Calculated properties

When a surface O atom (bonded to 3 Ti; 2.5 Å below the surface's top heavy atom; one of 9 alike) of clean anatase TiO$_2$(001) is calculated with r²SCAN ΔSCF on r²SCAN+rVV10 geometries (remark: the real surface's full reconstruction is left out), the O 1s binding energy (referenced to the vacuum level, calibrated to one measured line) is 535.38 eV.
When substitutional Ti on the Mo site at the 1/2⟨111⟩ 71° mixed dislocation in Mo (Im$\bar{3}$m) (Burgers vector b = 1/2⟨111⟩, ξ = ⟨111⟩, glide on (110), linear defect density of 1 per 8.1 Å) is calculated with DFT-PBEsol, the shortest interatomic distance to Ti at the core is 2.61 Å, the Löwdin charge on Ti at the dislocation core is 0.27 e, the lowest-energy site to core center distance is 6.1 Å and the excess Voronoi volume of the lowest-energy site, evaluated in the undecorated dislocation core is -2.2 %.
When an O atom (bonded to 1 In, 1 Ga and 1 Zn; 3.45 Å from the defect) at interstitial H (charge -1; as H on metal; nearest metals Zn at 1.8 Å, In at 1.9 Å, Zn at 2.8 Å, Ga at 3.0 Å and Zn at 3.2 Å) in amorphous indium gallium zinc oxide with an atomic ratio of In:Ga:Zn = 1:2:1 is calculated with DFT-r2SCAN (remark: not checked against measurements; a learned potential made the glass; usually not the lowest form at this charge; includes a lasting rearrangement of the glass; without the cell's charged background, about 0.2 eV higher per unit of positive charge; with the core hole its sign may differ), the initial-state contribution to the O 1s binding energy shift from the average over O atoms in the defect-free film is -0.18 eV and the O 1s BE shift (initial state only, same atom, defective minus pristine) is 0.12 eV.
We ran PBE0-D3(BJ)//ωB97X-D3(BJ) on the gas-phase electron-impact dissociative ionization LaBr$_2$(NH$_2$) + e⁻ → Br⁺ + LaBr(NH$_2$) + 2e⁻ (remark: not checked against measurements) and found that its thermodynamic threshold energy at 0 K is 16.47 eV.
We ran transition-state theory on optB88-vdW//r²SCAN+rVV10 on the reaction [C3H7O]* + Mo(CO)6 → [C3H7O]Mo(CO)5* + CO at a full inhibitor layer of isopropanol (bound by iPrOH + OH* → C3H7O* + H2O; 3.6 per nm²), less one molecule per cell, on amorphous Al$_2$O$_3$ with 7.2 OH/nm² (surface cell area 1.11 nm², p = 10 Pa) (remark: not checked against measurements; one patch of a glass that a learned potential made; the slab has a lower form; with estimated vibrations) and found that its E$_a$(from adsorbed state, 250 °C) in the Arrhenius rate law is 1.35 eV, its log10(k/s⁻¹) from the adsorbed state at 250 °C is -0.6, its log10 of the reverse rate constant in s⁻¹ at 250 °C is 9.5 and its decadic logarithm of the reaction probability per incident molecule at 250 °C is -10.1.
We ran HISS on a Si dangling bond (backed by one Ge, one O and one Si) near the interface of HfO2/SiO2 on Si0.5Ge0.5(001) strained to Si (0.7 Å into the Si0.5Ge0.5 from interface 1, the upper (001) face of Si0.5Ge0.5 against SiO2, total charge 0, reaction: Si• + H2 → Si-H + H) (remark: one path at one site in one model; the released atom ends up bonded, not free; the same calculation in HSE06 missed its lab check) and found that its E$_{TS}$ − E$_{IS}$ is 1.06 eV, its activation energy for the reverse reaction, E$_a$,r is 0.89 eV and its total-energy change from initial to final state is 0.17 eV.
We ran LDA on r²SCAN+rVV10 geometries on a freestanding ZrO$_2$ membrane with (110) faces and 8 cation layers, derived from the polar oIII polymorph (Pca2_1) (polar along c, each face carrying 1 H$_2$O per 37 Å² surface cell) (remark: not checked against measurements; sensitive to the arrangement of H) and found that its absolute electrostatic potential energy difference between the vacuum regions on either side of the slab is 0.01 eV.
When the reaction Mo(NH)(OH)Cl* → Mo(NH)(OH)* + Cl* on Mo/N-terminated β-Mo2N(001) is calculated with harmonic transition-state theory on RPBE//rev-vdW-DF2, the log₁₀ of the forward rate constant k$_f$ (s⁻¹) at 200 °C is 11.6, the log₁₀ of the forward rate constant k$_f$ (s⁻¹) at 300 °C is 11.7, the log₁₀ of the forward rate constant k$_f$ (s⁻¹) at 400 °C is 11.9 and the lg(k$_{rev}$/s⁻¹) at 300 °C, site-normalised, unit coverages is 9.8.
When a rearranged form of amorphous SiO2 with free OH, after adsorbing 5.5 HCl per nm² (1.45 nm² cell) is calculated with r²SCAN+rVV10 (remark: a rebuilt layer, which a real surface needn't reach; one patch of a glass that a learned potential made), the average Bader atomic charge before the modification, for lifted surface O bonded to 2 of the added H is -1.67 e and the average Bader charge after modification on lifted surface O bonded to 2 added H is -1.19 e.
When an O atom (bonded to 4 In; 3.85 Å from the defect) at interstitial H (charge -1; as a hydroxyl; nearest metals In at 2.6 Å, Ga at 2.7 Å, In at 2.7 Å, In at 3.1 Å and Zn at 3.2 Å) in amorphous indium gallium zinc oxide with an atomic ratio of In:Ga:Zn = 10:1:1 is calculated with DFT-r2SCAN (remark: such values missed their lab check; a learned potential made the glass; metals trap two of the electrons, and in HSE06 such forms are almost never as stable as charge +1; includes a lasting rearrangement of the glass), the ¹⁷O quadrupole coupling C_Q (eQV_zz/h) is -1.73 MHz and the electric field gradient asymmetry parameter is 0.68.
When the reaction Ru(cyclo[C(CH2CH3)CCHCHCH])(EtCp)* → Ru(EtCp)* + cyclo[C(CH2CH3)CCHCHCH]* on Ru(10-15) is calculated with r²SCAN+rVV10//rev-vdW-DF2 (remark: this method puts whole depositions too far uphill), the reaction energy E$_{rxn}$, non-interacting separate adsorbates is -0.54 eV.
When interstitial H in non-crystalline In-Ga oxide of metal ratio In:Ga = 3:1 (180-atom supercell, sample 8, E$_F$ at the CBM, referenced to ½H$_2$) is calculated with DD-PBE0 (remark: a learned potential made the glass; the activation energy is too high, to judge by measurements), the E$_f$ + E$_m$ (lowest formation energy, long-range migration barrier), q = +1 is 0.22 eV.
When an individual Cu adatom on the TiN(111) slab whose next-layer N sites are saturated with adsorbed NH is calculated with transition-state theory on rev-vdW-DF2 (remark: the same calculation in r2SCAN+rVV10 missed its lab check on barriers; an idealized termination; the prefactor is assumed, and may be tenfold off), the adatom hop rate per path along the easy diffusion direction at 25 °C is 120 s⁻¹, the adatom hop rate per path along the easy diffusion direction at 100 °C is 21000 s⁻¹, the adatom hop rate per path along the easy diffusion direction at 250 °C is 8.5e+06 s⁻¹ and the adatom hop rate per path along the easy diffusion direction at 400 °C is 2.5e+08 s⁻¹.
We ran HSE06 on r²SCAN+rVV10 geometries on Ba-deficient perovskite BaTiO$_3$ with 1 Ba-site vacancy and 2 Ba-site La per 8 f.u. (lowest-energy config. found, stress = 0, SG Cm) (remark: not checked against measurements) and found that its calculated band gap is 3.65 eV.
When monoclinic (P21/c) Hf0.5Zr0.5O2 with W on 12.5% of the cation sites and compensating vacancies on 6.25% of the cation sites (stress-free, one quasi-random Zr14Hf12W4O64 cell) is calculated with DFT-PBEsol (remark: not checked against measurements), the shortest lattice parameter of the pseudocubic cell is 5.105 Å, the intermediate pseudocubic lattice parameter is 5.159 Å and the largest of the three pseudocubic cell lengths is 5.293 Å.
When B2 AlRu (Pm$\bar{3}$m) (crystal structure from r2SCAN) is calculated with r²SCAN + spin-orbit coupling, the ρ₀λ product (constant mean free path approximation) is 5.71 ×10⁻¹⁶ Ω m².
When a H interstitial defect in NNb (P$\bar{6}$m2) (in equilibrium with H$_2$ at 1 bar, compound phases excluded) is calculated with RPBE on rescaled r²SCAN geometries (remark: not checked against measurements), the log10 of the hydrogen solubility (atoms per host atom) at 100 °C is -16.6, the log10 of the hydrogen solubility (atoms per host atom) at 400 °C is -10.9 and the log10 of the hydrogen solubility (atoms per host atom) at 800 °C is -8.3.
When the gas-phase dissociative ionization e⁻ + W(OMe)2 → W(OMe) + OCH3⁺ (rearranged) + 2 e⁻ is calculated with PBE0-D3(BJ)//ωB97X-D3(BJ) (remark: not checked against measurements; a ground state's spin is unsure), the thermodynamic threshold energy at 0 K is 12.41 eV.
We ran scalar-relativistic LDA on the Ar–I pair (neutral atoms, isolated) (lowest electronic state found, head-on collision, vs. center-of-mass energy) (remark: not checked against measurements) and found that its distance of closest approach at 1000 eV is 0.598 Å and its distance of closest approach at 3000 eV is 0.404 Å.
When Al–O bond cleavage by HF in the aluminum silicate cluster model Al(OH)$_2$(H$_2$O)-OSi(OH)$_3$ in aqueous solution (explicit solvation by 3 further H2O, 1 mol dm⁻³ etchant, mechanism in which the metal first coordinates the new ligand) is calculated with PBE0-D3(BJ)/SMD//B3LYP-D4 (remark: this method missed its lab check; includes the metal's uptake of water; the metal may hold too few waters; forms with a further bridge, which can be much lower, were left out), the ΔG(separated reactants → reactant complex) at 25 °C is -19.0 kJ/mol, the Gibbs free energy difference ΔG at 25 °C of transition state 1 (Al-F formation accompanied by H transfer) with respect to the sum of the isolated reactants is 11.3 kJ/mol, the Gibbs free energy at 25 °C of intermediate Int1 (after the metal binds a new ligand other than water, before bond cleavage) referenced to the infinitely separated reactants is -52.4 kJ/mol, the G$_{rel}$ of the 2nd TS (H transfer, 25 °C, reference: reactants at infinite separation) is -16.7 kJ/mol, the second-intermediate free energy referenced to the free reactants (bond not yet broken, entering group other than water bonded to the metal, 25 °C) is -24.5 kJ/mol and the relative Gibbs energy of TS3 (Al-O scission, 25 °C, separated reactants = 0) is -4.8 kJ/mol.
When the Li–Sb pair (neutral atoms, isolated) (lowest-lying state found, classical elastic scattering, repulsive part of the interaction, Li initially at rest, vs. Sb lab kinetic energy) is calculated with scalar-relativistic r²SCAN (remark: not checked against measurements), the nuclear stopping power per unit atomic number density at 1854 eV is 422 eV Å², the nuclear stopping power per unit atomic number density at 5563 eV is 670 eV Å², the nuclear stopping power per unit atomic number density at 18545 eV is 928 eV Å² and the nuclear stopping power per unit atomic number density at 55634 eV is 1110 eV Å².
When Te segregated at the Σ5 (310)[001] symmetric tilt grain boundary in fcc Ag (substitutional at an Ag site 1.3 Å from the GB plane, one solute per 1.07 nm²) is calculated with DFT-r2SCAN (remark: this method missed its lab check), the segregation energy from substitutional solution in bulk silver (negative when the solute is bound) is -0.56 eV.
We ran binary-encounter-Bethe (BEB) theory on Hartree-Fock orbitals with an ωB97M-V threshold on gaseous IrHF (name: fluorohydridoiridium) (remark: not checked against measurements; Hartree-Fock's electronic state may differ from DFT's; a ground state's spin is unsure) and found that its 70 eV total electron ionisation (EI) cross-section is 7.45 Å², its 100 eV total electron ionisation (EI) cross-section is 7.45 Å², its 200 eV total electron ionisation (EI) cross-section is 6.25 Å², its 500 eV total electron ionisation (EI) cross-section is 3.87 Å² and its 1000 eV total electron ionisation (EI) cross-section is 2.40 Å².
When an O vacancy near the interface between amorphous Al$_2$O$_3$ and bixbyite In$_2$O$_3$(001), Al$_2$O$_3$ on top (4.8 Å into the bixbyite In2O3 from interface 2, total charge +1, reaction: H in the O vacancy → the vacancy + H on a nearby anion) is calculated with HISS (remark: one path at one site in one model; not checked against measurements), the E$_{TS}$ − E$_{IS}$ is 1.65 eV, the activation energy for the reverse reaction, E$_a$,r is 1.02 eV and the total-energy change from initial to final state is 0.64 eV.
We ran DFT-HSE06 on a pair made of a F interstitial defect and a Ge vacancy in Ge (at the measured lattice, charge -2, spin 1/2, about C1 symmetry, nucleus: Ge with 4 Ge at 2.46 to 2.52 Å, 2.52 Å from the atom with the most spin) (remark: probably depends on the cell's size; sensitive to the k-mesh; rough, as it's sensitive to the k-mesh; the isotropic part lacks core polarization) and found that its ⁷³Ge A-tensor principal component with the smallest absolute value is -19.1 MHz, its principal HFCC A(⁷³Ge), intermediate in magnitude is -20.0 MHz and its ⁷³Ge A-tensor eigenvalue of largest magnitude is -27.8 MHz.
When the reaction Zr(HCOO)2* + 2 F* → Zr vacancy + ZrF2(HCOO)2(g) at a top Zr atom (originally bonded to 6 F) on ZrF$_4$ (β polymorph), ($\bar{1}$11) surface (in-plane supercell area: 1.80 nm2) is calculated with ωB97M-V//r²SCAN+rVV10 (remark: not checked against measurements), the etch product desorption energy is 3.00 eV.
We ran scalar-relativistic Hartree-Fock on the As–Mo pair (neutral atoms, isolated) (lowest-lying state found, measured from the free-atom dissociation limit) (remark: not checked against measurements) and found that its interaction potential at an internuclear distance of 2.2 Å is 0.447 eV.
When the adsorbed product of the step N-GaMe2* + NH3 → N-GaMe(NH2)* + CH4 (earlier: GaMe3 binds at N-H and loses Me as CH4) on NH$_2$/NH-terminated β-Si$_3$N$_4$(0001) with 6.0 NH$_2$ nm⁻² and 6.0 NH nm⁻² (surface coverage 0.67 nm⁻²) is calculated with r²SCAN on r²SCAN+rVV10 geometries (remark: the product may have lower forms), the adsorbate-induced VL shift vs. the surface before adsorption is 0.29 eV.
We ran ωB97M-V/SMD//B3LYP-D4 with no outer waters on [TiCl$_2$(H$_2$O)$_4$]2+ (solvent: water) (octahedrally coordinated, singlet spin state) and found that its smallest WBI between Ti and a bonded Cl atom is 1.11, its max. WBI(Ti–Cl) is 1.15, its WBI_min(Ti–OH2) is 0.39 and its largest Ti–water Wiberg bond order is 0.49.
When CCHCHCHCCHC on the (111) surface of iridium is calculated with rev-vdW-DF2 (remark: this method missed its lab check), the formation energy referenced to gas-phase CH$_4$ and H$_2$ is 6.51 eV.
We ran transition-state theory on HSE06-D3(BJ)//r²SCAN+rVV10 (no better than guessing on published processes) on the initial uptake of Si2Cl6 after the inhibitor (dimethylamino)trimethylsilane (100 Pa; a layer with a one-molecule gap in each cell wherever it stays, which leaves SiOCH with none) on Si(100)-(2×1), with one H on each dimer atom versus methylated amorphous SiO2 (a model of SiOCH), with 2.8 Si-CH3 and 1.4 OH per nm² (partial pressure of the precursor: 10 Pa) (remark: r2SCAN+rVV10 missed its lab check on sticking probabilities; first steps on ideal surfaces, not a film's selectivity; one patch of a glass that a learned potential made; the limits are for a further step that takes 1 s or no time; the slab may have a lower form; this approach missed its lab check on selectivity) and found that its lower-limit uptake-rate ratio of hydrogen-passivated silicon to SiOCH at 250 °C (log10 scale) is -8.2, its lower-limit uptake-rate ratio of hydrogen-passivated silicon to SiOCH at 400 °C (log10 scale) is -6.1, its lower-limit uptake-rate ratio of hydrogen-passivated silicon to SiOCH at 550 °C (log10 scale) is -4.7, its upper limit of the log10 uptake rate ratio, H-terminated Si vs. SiOCH, at 250 °C is -5.1, its upper limit of the log10 uptake rate ratio, H-terminated Si vs. SiOCH, at 400 °C is -3.7 and its upper limit of the log10 uptake rate ratio, H-terminated Si vs. SiOCH, at 550 °C is -2.7.
We ran detailed balance with unit sticking on rev-vdW-DF2 on PtF$_2$ adspecies on the Si-terminated (011) surface of PtSi (cell axes b < a < c) (remark: this method missed its lab check on binding energies; some starts fell apart, so it may be short-lived) and found that its log10 of the rate constant for desorption in s⁻¹ at 200 °C is -20.6, its log10 of the rate constant for desorption in s⁻¹ at 300 °C is -14.3 and its log10 of the rate constant for desorption in s⁻¹ at 400 °C is -10.0.